First-principles data

rutile TiO2 in No. 136, H_i–H_i center, charge +1, spin 1/2, about C1 symmetry, nucleus: Ti with 6 O at 1.99 to 2.04 Å, with the most spin by r²SCAN on HSE06 geometries (remark: this charge is never the stable one) => Voronoi spin population of the atom 0.489 electrons
Al2 Cu1 in No. 140, isolated 1.98 nm thick (110) slab, slab of 19 atomic layers cleaved to leave Al 0.77 Å above the underlying Cu plane on each face by PBEsol on rescaled r²SCAN geometries => density of states at the Fermi level 0.386 states/(eV atom)
β-Si3N4(0001) with 6.0 OH and 6.0 NH per nm², reaction O-H* + HfCl4 → O-HfCl3* + HCl at a full inhibitor layer of bis(dimethylamino)dimethylsilane (bound by SiMe2(NMe2)2 + H* → SiC4H12N* + C2H7N; 2.0 per nm²), less one molecule per cell,, 1.50 nm² cell by r²SCAN+rVV10 (remark: not checked against measurements; from a constrained structure, not a true saddle; the slab has a lower form) => ΔETS (vs. separated reactants) -0.19 eV, activation barrier from the adsorbed state 1.46 eV, change in transition-state energy due to the inhibitor (inhibited − uninhibited, most favorable site on each) -0.29 eV
amorphous In-Zn oxide (In:Zn = 1:1), O atom (bonded to 2 In and 1 Zn; 2.84 Å from the defect) at interstitial H (charge -1; as H on metal; nearest metals Zn at 1.7 Å, In at 1.8 Å, In at 3.1 Å, Zn at 3.1 Å and In at 3.3 Å) by r2SCAN meta-GGA (remark: such values missed their lab check; a learned potential made the glass; usually not the lowest form at this charge; includes a lasting rearrangement of the glass) => ¹⁷O QCC (C_Q) 5.58 MHz, asymmetry ηQ of the quadrupole coupling tensor 0.66
SiH4 adsorbate on a clean TiN(100) substrate, 0.86 intact molecules per nm² by vdW-DF2 (remark: the same calculation in r2SCAN+rVV10 missed its lab check) => adsorption energy (negative if bound) -0.10 eV
substrate-free HfO2 film 8 cation layers thick, cut parallel to the (110) plane of the monoclinic P21/c crystal, with 1 adsorbed HF per face in a 38 Å² surface unit cell by r²SCAN+rVV10 (remark: not checked against measurements) => in-plane surface stress τ in the direction of the 5.25 Å cell vector (positive in tension) -1.33 N/m, surface stress in the in-plane direction orthogonal to the 5.25 Å edge of the surface cell (positive values tensile) 0.70 N/m, absolute shear surface stress along the 5.25 Å lattice vector 0.07 N/m
Zr-substituted wurtzite Al0.75Sc0.25N (cation-site fraction 6.25%) with compensating cation vacancies (cation-site fraction 2.08%), (0001) film, εxx = εyy = -3%, single SQS cell (Al32Sc12Zr3N48) by r2SCAN meta-GGA (remark: not checked against measurements) => c-axis longitudinal speed of sound under open-circuit conditions 9.05 km/s
SiF3-NHSiH3 + HF reaction in water (Si–N bond breaking, silicon nitride cluster model), 3 additional explicit H₂O, etchant at 1 mol L⁻¹, associative reaction path by PBE0-D3(BJ)/SMD//B3LYP-D4 (remark: this method missed its lab check) => ΔG(separated reactants → reactant complex) at 25 °C 27.8 kJ mol⁻¹, ΔG‡(TS1) relative to separated reactants (Si–F formation + 2 H transfers, 25 °C) 34.3 kJ mol⁻¹, G_rel of the 1st intermediate (adduct, T = 25 °C, referenced to separated reactants) -0.6 kJ mol⁻¹, ΔG‡ of TS2 (2 H transfers) measured from the separated reactants at 25 °C -1.5 kJ mol⁻¹, Gibbs energy ΔG of the 2nd intermediate (addition complex) relative to the infinitely separated reactants at 25 °C -19.1 kJ mol⁻¹, ΔG(isolated reactants → TS3) at 25 °C with the Si-O bond forming in TS3 -4.2 kJ mol⁻¹
Ga(NMe2)3 adsorbed on bare Cu(111), 0.67 intact molecules per nm² by r²SCAN+rVV10 => minimum Ga-Cu distance between adsorbate Ga and surface Cu 2.48 Å, minimum N-Cu distance between adsorbate N and surface Cu 2.07 Å, largest change in Ga-N bond length on adsorption 0.161 Å, largest change in C-N bond length on adsorption 0.025 Å
ordered Hf0.5Zr0.5O2 in No. 7, V_O, polar orthorhombic phase, Hf and Zr in alternate (001) planes, charge +1, spin 1/2, on the O site with 1 Hf and 2 Zr at a mean 2.11 Å, about C1 symmetry, nucleus: O with 2 Zr at 2.06 to 2.13 Å and 1 Hf at 2.15 Å, 2.13 Å from the atom with the most spin by DD-PBE0 on HSE06 geometries => Fermi contact hyperfine coupling a_iso of ¹⁷O -8.64 MHz, ¹⁷O anisotropic hfi parameter (A∥ − a)/2 -3.20 MHz, CQ(¹⁷O) 0.87 MHz, Voronoi spin population of the atom 0.046 electrons
Na_i in amorphous Zr2Al2O7, defect charge +1, EF at mid-gap, mean over cells (lowest-energy site in each) by HSE06 on r²SCAN geometries (remark: not checked against measurements; a learned potential made the glass) => incorporation energy relative to an isolated Na atom -2.47 eV
Ce in place of Hf at the head-to-tail 90° domain wall on (011) in polar orthorhombic (Pca21) HfO2, a twin that exchanges b and c, by the operation (a,c,b), charge 0, defect at (0, 0, 0) of the non-polar parent's cell, one defect per 74 Å² of wall by r²SCAN on r²SCAN+rVV10 geometries (remark: not checked against measurements; the wall slides freely from some places) => defect binding energy at the domain wall, where positive values favour binding 0.081 eV
pair of neutral As and Sn atoms in vacuum, collision treated classically, repulsive wall only, lowest state found, as a function of relative translational energy by scalar-relativistic ωB97M-V (remark: not checked against measurements) => σm at 100 eV 4.64 Å², σm at 300 eV 2.98 Å², σm at 1000 eV 1.68 Å², σm at 3000 eV 0.874 Å²
gas-phase dissociative ionization e⁻ + IrCp(CO)(PF3) → IrCp(PF3) + CO⁺ + 2 e⁻ by PBE0-D3(BJ)//ωB97X-D3(BJ) (remark: not checked against measurements; a ground state's spin is unsure) => thermodynamic threshold energy at 0 K 17.18 eV
glassy InGaZnO4, Zn atom (neighbours O at 1.96, 1.97, 1.97 and 2.08 Å; H at 1.73 Å; nearest metal Zn at 2.79 Å; 1.73 Å from the defect) at interstitial H (charge 0; as H on metal; nearest metals Zn at 1.7 Å, Zn at 1.8 Å, In at 2.4 Å, Zn at 2.5 Å and In at 3.2 Å) by LAK on r²SCAN geometries (remark: a learned potential made the glass; the isotropic part lacks core polarization; this form is never the stable one in HSE06) => ⁶⁷Zn isotropic hyperfine parameter A_iso -37.3 MHz, principal ⁶⁷Zn HFCC (smallest in magnitude) -24.6 MHz, intermediate-magnitude ⁶⁷Zn A-tensor principal component -34.8 MHz, largest-magnitude principal value of the ⁶⁷Zn hyperfine tensor -52.4 MHz
pair of neutral Ga and Hg atoms in vacuum, in the lowest electronic state located by scalar-relativistic r²SCAN => ε_HOMO(R = 1.4 Å) -4.53 eV, ε_HOMO(R = 1.5 Å) -4.37 eV, ε_HOMO(R = 1.6 Å) -4.24 eV, ε_HOMO(R = 1.8 Å) -4.03 eV, ε_HOMO(R = 2 Å) -3.86 eV, ε_HOMO(R = 2.2 Å) -3.70 eV
gaseous dimethoxydimethylsilane (SiMe2(OMe)2), C atom (bonded to 3 H and Si; one of 2 alike), isolated-molecule calculation by PBEsol ΔSCF on r²SCAN+rVV10 geometries => C 1s CEBE (vs. vacuum, calibrated to one measured line) 289.98 eV, C 1s core-level shift with respect to C bound to 4 H atoms in gaseous CH4 -0.86 eV
adsorbed MoO(OH)Cl2 + adsorbed H → adsorbed MoOCl2 + adsorbed H2O on Si-terminated Mo3Si(110) by harmonic transition-state theory on rev-vdW-DF2 (remark: this method missed its lab check on barriers; a lower path, on which other bonds change too, may exist; only an estimate, as no saddle converged) => log10 k_fwd (s⁻¹ per site, unit coverages) at 200 °C -3.9, log10 k_fwd (s⁻¹ per site, unit coverages) at 300 °C -0.7, log10 k_fwd (s⁻¹ per site, unit coverages) at 400 °C 1.4, base-10 logarithm of the per-site reverse rate constant in s⁻¹ at 300 °C and unit coverages 1.3
gaseous CBr2, name: dibromomethylene by PBE0-D3(BJ)//ωB97X-D3(BJ) (remark: not checked against measurements) => E(neutral) − E(anion) with both at the neutral equilibrium geometry 1.67 eV, AEA 2.02 eV, anion vertical detachment energy 2.33 eV
gaseous aluminium trifluoride (AlF3), Al atom (bonded to 3 F), isolated-molecule calculation by r²SCAN+rVV10 => bond distance R(Al–F) 1.63 Å
C2H5 + O → C2H4 + OH reaction with all species adsorbed on Ir(211) by harmonic transition-state theory on optB88-vdW//rev-vdW-DF2 (remark: the same calculation in rev-vdW-DF2 missed its lab check on barriers) => log10 k_fwd (s⁻¹ per site, unit coverages) at 200 °C -2.1, log10 k_fwd (s⁻¹ per site, unit coverages) at 300 °C 0.5, log10 k_fwd (s⁻¹ per site, unit coverages) at 400 °C 2.3, base-10 logarithm of the per-site reverse rate constant in s⁻¹ at 300 °C and unit coverages -2.7
gaseous InFBr2, name: dibromofluoroindium by ωB97M-V//ωB97X-D3(BJ) => Br 4p AO contribution to the ionized MO (vertical ionization) 97 %, root-mean-square (RMS) radius of the orbital from which the electron is removed in vertical ionization 1.7 Å
aqueous [MoO3(C2H4NO2)(H2O)]⁻ ion, distorted octahedral, singlet, ligand bound by 1 amine N and 1 carboxyl O; ligand, in any protonation state: glycinate by ωB97M-V/SMD//B3LYP-D4 with no outer waters => HOMO energy -9.914 eV, lowest unoccupied MO energy (orbital may be spatially diffuse) 0.786 eV, implicit solvation energy -377.0 kJ mol⁻¹, dipole moment about the center of mass 14.02 D
monoclinic (P21/c) HfO2 with W on 6.25% of the cation sites and compensating vacancies on 3.12% of the cation sites, stress-free, one quasi-random Hf29W2O64 cell by DFT-LDA => tr(ε^S)/3 (static, relative) 18.2, lowest principal static dielectric constant at constant strain 15.4, middle eigenvalue of the static dielectric tensor at fixed strain 19.1, highest principal component of the static clamped-strain permittivity 20.1
hydroxylated ZrO2(-111) in the monoclinic phase, with 4.5 bridging OH/nm², MoCl5 adsorbed on a full inhibitor layer of acetic acid (bound by AcOH + OH* → C2H3O2* + H2O; 4.5 per nm²), simulation cell cross-section 1.33 nm² by rev-vdW-DF2//r²SCAN+rVV10 (remark: not checked against measurements) => molecular adsorption energy, E(surface + molecule) − E(surface) − E(molecule) -0.61 eV
(CH3)3CN adlayer on the Si-terminated WSi2(112) surface (tetragonal phase), cell cross-section 1.24 nm^2 by rev-vdW-DF2 (remark: not checked against measurements; the surface itself rearranges; may be far too high, as forms that rebuild the surface were set aside) => adlayer formation energy per adsorbate at 4.8 nm⁻², from CH4(g), NH3(g) and H2(g) 2.94 eV
interstitial carbon impurity just beneath the (110) face of tantalum, C: 1.6 at./nm², strongest-binding site ≤ 2.15 Å deep by rev-vdW-DF2 (remark: this method missed its lab check on pure metals) => C absorption energy relative to CH4(g) − 2 H2(g) (negative if exothermic) 0.11 eV, relative energy vs. surface C 0.04 eV
3C-SiC in No. 216, Cd_C, at the chemical-potential limit giving the lowest formation energy, Δμ(Cd) = 0 eV, Δμ(C) = -0.59 eV (elemental references) by r²SCAN with HSE06 band edges (remark: not converged with the cell's size; an unsure finite-size correction; not checked against measurements) => formation energy at the VBM for charge state +4 3.98 eV, formation energy at the VBM for charge state +3 4.62 eV, defect formation energy with EF halfway between the VBM and CBM 7.96 eV
Pt in place of one Si atom 5.3 Å below the Si-terminated ZrSi2(021) surface, axes c < a < b by rev-vdW-DF2 (remark: this method missed its lab check on pure metals) => ΔE_sub (Pt from Pt(s), Si to Si(s)) -0.06 eV
aqueous-phase reaction of Si(CH3)2(OSiH3)2 with H3PO4 to form Si(CH3)2(OSiH3)(OP(O)(OH)2) and SiH3(OH), undissociated species, c = 1 mol/L, pure H2O as implicit solvent only by LC-ωPBE-D3(BJ)/SMD//B3LYP-D4 (remark: checked against only a few measurements) => free energy of reaction ΔGr (T = 25 °C) 3.5 kJ mol⁻¹
α-cristobalite SiO2(101) surface with 4.9 single silanol groups per nm², C atom (in C6H16MoN3; bonded to 3 H and C; one of 3 alike) of the adsorbed product of the step O-Mo(NtBu)2(NMe2)* → O-Mo(NtBu)(NMe2)(NH)* + Me2C=CH2 (earlier: Mo(NtBu)2(NMe2)2 binds at O-H and loses NMe2 as HNMe2), surface coverage 0.61 nm⁻² by PBEsol ΔSCF on r²SCAN+rVV10 geometries (remark: not checked against measurements; the product may have lower forms) => core-level C 1s binding-energy shift (relative to C bonded to 3 H and C in gaseous Mo(NtBu)2(NMe2)2) 0.41 eV
TiSi2 in Fddd, W on Si's site, rich limits set by the pure elements or spontaneous vacancies, ignoring other compounds by RPBE on r²SCAN geometries (remark: not checked against measurements) => solution energy of W under Ti-rich conditions, relative to bulk W 1.13 eV, solution energy of W under Si-rich conditions, relative to bulk W 1.91 eV